First-principles data

Formula; Symmetry; System; Theory; Remark; Result
the 180° domain wall on (010) in polar orthorhombic (Pca21) ZrO2; -; with the tetragonal pattern reversed and the polar layers in register, which is locally Pbca, strained across the polar axis by 0% along a and -3% along b; HSE06 on r²SCAN+rVV10 geometries; not checked against measurements; "computed band gap (of a single domain, on the supercell's k-mesh) 5.45 eV; computed band gap (with the walls, on the supercell's k-mesh) 5.42 eV; valence band edge relative to a single domain's -0.01 eV; conduction band edge relative to a single domain's -0.04 eV"
alpha-quartz silica; P3221; C_O defect, charge 0, spin 1, about C1 symmetry, nucleus: C with 2 Si at 1.79 Å, part of the defect and with the most spin; DD-PBE0 on HSE06 geometries; -; "isotropic ¹³C hyperfine coupling a 109 MHz; axial ¹³C hyperfine coupling b (A∥ = a + 2b) -36.9 MHz; net spin on the atom (in its Voronoi cell) 1.725 electrons"
Si(100)-(2×1), with one H on each dimer atom; -; reaction Si-H* + Ru(dmbd)(CO)3 → Si-Ru(CO)3(dmbd·H)* (Ru(dmbd)(CO)3 = tricarbonyl(2,3-dimethylbutadiene)ruthenium), 1.18 nm² cell, gas at 10 Pa; transition-state theory on optB88-vdW//r²SCAN+rVV10; "r2SCAN+rVV10 missed its lab check on sticking probabilities; the product can fall back, so it assumes a further step that takes 1 s; the saddle may be that of another motion"; "log10 of the net rate per site in s⁻¹, ignoring competing reactions (150 °C) -10.5; log10 of the net rate per site in s⁻¹, ignoring competing reactions (250 °C) -11.1; log10 of the net rate per site in s⁻¹, ignoring competing reactions (350 °C) -11.5; log10 of the net rate per site in s⁻¹, ignoring competing reactions (450 °C) -11.8"
PtAl; P213; O substituting for Pt in an off-center position; PBEsol; not checked against measurements; "formation energy relative to that of O's most stable site (extreme Pt-rich limit, where a native defect costs no energy) 0.00 eV; formation energy relative to that of O's most stable site (extreme Al-rich limit, where a native defect costs no energy) 0.00 eV; formation energy relative to that of O's most stable site (chemical potentials midway between their two extremes) 0.00 eV"
HF-mediated Ga–As bond scission in the GaAs model cluster GaCl2(H2O)-AsH2 in water; -; 3 further explicit waters, etchant at 1 mol/L, a path on which the metal first binds the new group; ωB97M-V/SMD//B3LYP-D4; "this method missed its lab check; in ωB97M-V/SMD it lies below a neighboring minimum, so is no barrier from that side; includes the metal's uptake of water; the metal may hold too few waters"; Gibbs energy of the third transition state relative to the separated reactants (Ga-As breaks, 25 °C) 6.0 kJ/mol
BP; F-43m; Frank partial of vacancy type, Burgers vector 1/3⟨111⟩, line along ⟨110⟩, fault plane (111), core structure: 5/7 ring, with every atom fourfold, dipole array with cores 13 Å apart; HSE06 on r²SCAN geometries; "the same calculation in r2SCAN missed its lab check; the cell has little or no gap, so it may not be converged; an electronic state is unsure; the structures' cores lie at unlike spacings"; core energy above that of the lowest structure in r2SCAN (mean of the B and P cores) 0.377 eV/Å
Cl⁺ fragment ion production via e⁻ + ZnCl2(CO) → ZnCl(CO) + Cl⁺ + 2e⁻ in the gas phase; -; -; ωB97M-V//ωB97X-D3(BJ); "not checked against measurements; a ligand is only loosely held, with no true bond"; thermochemical threshold energy at 0 K 17.47 eV
bare Si(100), with buckled dimers (p(2×2)) versus methylated amorphous SiO2 (a model of SiOCH), with 2.8 Si-CH3 and 1.4 OH per nm²; -; initial uptake of SnCl4 with no inhibitor, precursor at 10 Pa; transition-state theory on HSE06-D3(BJ)//r²SCAN+rVV10 (no better than guessing on published processes); "r2SCAN+rVV10 missed its lab check on sticking probabilities; first steps on ideal surfaces, not a film's selectivity; one patch of a glass that a learned potential made; the slab may have a lower form; this approach missed its lab check on selectivity; uptake on bare Si may be too high"; "log10 of the uptake rate on bare Si over that on SiOCH (250 °C) 5.7; log10 of the uptake rate on bare Si over that on SiOCH (400 °C) 5.4; log10 of the uptake rate on bare Si over that on SiOCH (550 °C) 5.1"
Ni/Si-terminated NiSi(111) with one Ni atom 1.7 Å below the surface replaced by Sn; -; axes b < a < c, Sn relaxes off the site; rev-vdW-DF2; metastable, as the impurity lies over 1 eV lower away from the site; "height of Sn above the clean surface's top atoms -0.80 Å; displacement of Sn from the lattice site 0.93 Å; distance from Sn to the nearest Si 2.61 Å; distance from Sn to the nearest Ni 2.63 Å; Bader charge of Sn 0.30 e; largest displacement of a host atom 1.08 Å"
wurtzite AlN with 8.33% Ca and 8.33% Zr on the cation sublattice; -; (0001) film at +3% biaxial strain, one quasi-random Al40Ca4Zr4N48 cell; r²SCAN+rVV10; -; "effective coordination number of Al 3.9; mean bond length of Al 1.926 Å; effective coordination number of Ca 4.2; mean bond length of Ca 2.293 Å; effective coordination number of Zr 4.1; mean bond length of Zr 2.096 Å"
sulfur-substituted ZnO in the wurtzite structure at an anion-site concentration of 4.17%; -; stress-free, Zn48O46S2 cell; r²SCAN; not checked against measurements; "lattice constant a 3.257 Å; lattice constant c 5.251 Å"
H2* dissociation to 2 H* on Cp/Ru(10-15) at 2.4 Cp/nm²; -; 1.69 nm² cell; optB88-vdW//rev-vdW-DF2; "the same calculation in rev-vdW-DF2 missed its lab check on clean surfaces' barriers; the search may have missed a lower arrangement of the layer; the clean surface's cell may differ in width"; energy of the transition state less that on the clean surface, both relative to the gas -0.04 eV
substitutional As on Si sites at the (131) twin boundary of C54-TiSi2; -; most stable site, one solute atom per 0.73 nm², with a the shortest axis and c the longest; r²SCAN; -; "shortest As-Ti distance from the solute 2.52 Å; shortest As-Si distance from the solute 2.63 Å; Bader charge of the As solute -1.07 e; Voronoi volume of the As solute 14.6 Å³"
hydrogen interstitial in a-InGaZnO4; -; -; HSE06; "a learned potential made the glass; the activation energy is too high, to judge by measurements"; standard deviation over samples of the long-range migration barrier from the deepest site (charge +1) 0.16 eV
Si–N bond-breaking reaction between HF2⁻ and a cluster mimicking silicon nitride (Si(NHSiH3)F2-NHSiH3) under aqueous conditions; -; 3 further explicit waters, etchant at 1 mol/L, associative path; ωB97M-V/C-PCM//B3LYP-D4; "this method missed its lab check; the change with temperature is unreliable; ωB97M-V's Si-N barriers are far below those from measured etch rates"; log10 of the Eyring rate per bond in s⁻¹ (80 °C, 1 mol/L of etchant) 6.2
an isolated pair of neutral Ge and Lu atoms; -; lowest electronic state found, relative to the separate atoms; scalar-relativistic ωB97M-V; not checked against measurements; "interaction energy (0.8 Å apart) 457.5 eV; interaction energy (0.9 Å apart) 278.2 eV; interaction energy (1 Å apart) 174.7 eV; interaction energy (1.1 Å apart) 111.1 eV; interaction energy (1.2 Å apart) 71.02 eV; interaction energy (1.3 Å apart) 45.64 eV"
Al (aluminum); Fm-3m; substrate-free layer, 0.69 nm thick, parallel to the (111) plane, 3 atomic layers, with 7.3 Cl atoms/nm² adsorbed in an ordered layer on the top face, 300 K, current along [1-21]; RPBE on rescaled r²SCAN geometries; "not checked against measurements; partly reconstructed from the ideal cut; the adsorbed atoms are so close that they probably repel and overlap"; "ballistic conductance per width 13.3 G₀/nm; ballistic conductance per cross-sectional area 1.46 ×10¹⁵ S/m²; ratio to the bulk's ballistic conductance per area 0.985; ratio to the bulk's conductivity (at the same constant relaxation time) 0.838; ratio to the clean film's ballistic conductance (along the same crystal direction) 1.22"
acid dissociation [Ta(O2)(OH)4(H2O)]⁻ ⇌ [Ta(O2)(OH)5]²⁻ + H⁺ in aqueous solution; -; ligand, in any protonation state: peroxide; PBE0-D3(BJ)/SMD//B3LYP-D4 with no outer waters and a literature proton hydration energy; "the same calculation in ωB97M-V/SMD missed its lab check; the method's mean absolute error on like measurements is 4.1 log units"; pKa at 25 °C 10.9
CrB-type ZrAl; Cmcm; -; r²SCAN; not checked against measurements; "ballistic conductance per area (across the (001) plane) 0.411 ×10¹⁵ S/m²; ballistic conductance per area (across the (100) plane) 0.813 ×10¹⁵ S/m²; ballistic conductance per area (across the (010) plane) 0.402 ×10¹⁵ S/m²; ballistic conductance per area (across the (110) plane) 0.789 ×10¹⁵ S/m²; ballistic conductance per area (across the (101) plane) 0.712 ×10¹⁵ S/m²; ballistic conductance per area (across the (011) plane) 0.411 ×10¹⁵ S/m²"
non-crystalline Al2O3 with 7.2 surface OH groups per square nanometer; -; "reaction Mo(CO)6 → Mo(CO)5* + CO at a full inhibitor layer of 2,2,6,6-tetramethyl-3,5-heptanedione (enol) (bound by Hthd + OH* → C11H19O2* + H2O; 1.8 per nm²), less one molecule per cell,, 1.11 nm² cell"; optB88-vdW//r²SCAN+rVV10; "not checked against measurements; one patch of a glass that a learned potential made; the slab has a lower form"; "transition-state energy (relative to the separated reactants) 0.19 eV; activation barrier (from the adsorbed state) 1.08 eV; reaction energy (from the separated reactants to the adsorbed products) -0.46 eV; reaction energy (from the separated reactants to the separated products) -0.17 eV"
polar orthorhombic (Pca21) Hf0.5Zr0.5O2 with Mn on 6.25% of the cation sites and compensating vacancies on 3.12% of the O sites; -; stress-free, one quasi-random Hf15Zr15Mn2O62 cell, uniform polarization reversal through the tetragonal structure; r²SCAN; "the same calculation in r2SCAN+rVV10 missed its lab check; real films switch at far lower fields"; "intrinsic coercive field from the path's steepest slope (forward) 10.2 MV/cm; intrinsic coercive field from the path's steepest slope (backward) 6.1 MV/cm"
wurtzite GaN with Yb on 4.17% of the cation sites; -; stress-free, one quasi-random Ga46Yb2N48 cell; r²SCAN+rVV10; not checked against measurements; "lattice constant a 3.199 Å; lattice constant c 5.195 Å"
the reaction CH3C(CH)NC(CH3)NC(CH2)CH2* + O* → CH3C(C)NC(CH3)NC(CH2)CH2* + OH* on Cu(111); -; -; rev-vdW-DF2; this method missed its lab check; activation barrier from the separately adsorbed reactants 1.28 eV
H2O2 on the Si0.5Ge0.5(100) surface bearing OH on Si and H on Ge of every dimer in the alternate-side configuration; -; coverage 0.82 per nm², intact; r²SCAN+rVV10; "one random arrangement of the alloy; at best metastable, as a reacted form is lower in r2SCAN+rVV10"; "deformation energy of the surface 0.04 eV; deformation energy of the adsorbate 0.02 eV; interaction energy of the deformed adsorbate and surface -0.76 eV; nonlocal dispersion term of the adsorption energy -0.12 eV; zero-point energy change on adsorption 0.05 eV; highest harmonic wavenumber of the adsorbate 3610 cm-1"
TiN (titanium nitride); Fm-3m; in tension along [111], other stresses relaxed; RPBE; -; true tensile stress (at 15% tensile strain) 53.4 GPa
surface reaction Co(PF3)4_ads → Co(PF3)3_ads + PF3_ads at the Co/Si-terminated (100) surface of CoSi; -; -; harmonic transition-state theory on r²SCAN+rVV10//rev-vdW-DF2; "the same calculation in rev-vdW-DF2 missed its lab check on barriers; the path may rise further; only an estimate, as no saddle converged; the slab's lower magnetic state isn't used"; "log10 of the forward rate constant in s⁻¹ (200 °C) 10.0; log10 of the forward rate constant in s⁻¹ (300 °C) 10.2; log10 of the forward rate constant in s⁻¹ (400 °C) 10.4; log10 of the backward rate constant in s⁻¹ (300 °C, per site at unit coverages) -13.7"
B-doped wurtzite GaN with B on 16.7% of cation sites; -; (0001) film at -2% biaxial strain, one quasi-random Ga40B8N48 cell; HSE06 on r²SCAN+rVV10 geometries; this method missed its lab check; computed band gap (counting any defect levels) 3.73 eV
bare RuAl(110); -; "Cl atom (bonded to Sn, and to Ru of the surface; Cl-Sn 2.78 Å, Cl-surface Ru 2.40 Å) of intact adsorbed SnCl4, coverage 1.00 per nm²"; r²SCAN ΔSCF on r²SCAN+rVV10 geometries; "not checked against measurements; partly dissociated, with a bond stretched by over 18%; at best metastable, as a reacted form is lower"; "core-level Cl 2p3/2 binding-energy shift (relative to Cl bonded to Sn in gaseous SnCl4, after adding the adsorbate-free surface's work function) -3.94 eV; initial-state part of the Cl 2p3/2 shift (relative to Cl bonded to Sn in gaseous SnCl4, after adding the adsorbate-free surface's work function) -1.15 eV; final-state (screening) part of the Cl 2p3/2 shift (relative to Cl bonded to Sn in gaseous SnCl4, after adding the adsorbate-free surface's work function) -2.79 eV"
Cl substituting for Al at the coincidence interface of Al3Sc(111) with two sheets of graphene; -; substituting on the most open Al site, one solute atom per 0.87 nm², matched at 3:16 surface cells, rotated by 30°, graphene strained by 1.8% and 1.8%; r²SCAN+rVV10; "not checked against measurements; an idealized interface, with no sites tried inside the graphene; the solute relaxes over 1 Å off that site"; segregation energy from a substitutional site in bulk Al3Sc (negative if bound) -2.58 eV
polar orthorhombic (Pca21) HfO2 with Er on 6.25% of the cation sites and compensating vacancies on 1.56% of the O sites; -; (111) film at 0% biaxial strain, one quasi-random Hf30Er2O63 cell, single domain, axis 1 the long one and 3 along the polarization as counted from fluorite; r²SCAN; not checked against measurements; piezoelectric constant d33,f of a clamped film (along its normal) -1.86 pm/V
polar orthorhombic (Pca21) Hf0.5Zr0.5O2 with Bi on 18.8% of the cation sites and compensating vacancies on 4.69% of the O sites; -; stress-free, one quasi-random Hf13Zr13Bi6O61 cell; LDA; "not checked against measurements; the polar phase is strongly distorted; uncertain, as one strain is very soft"; "Hill bulk modulus 196 GPa; Hill shear modulus 78 GPa"
RhSi (rhodium silicide); Pnma; N_i defect, most stable site, N next to 3 Si and 1 Rh; r²SCAN; rough, from a coarse k-mesh; relaxation volume 9.7 Å³